Simulation summary

## Sc3CuAl2 in P4/mmm
LDA results
volume: 17.5 Å³/atom

## MgGa2S4 in Cmcm
r²SCAN results
mean electron mass: 0.27 m_e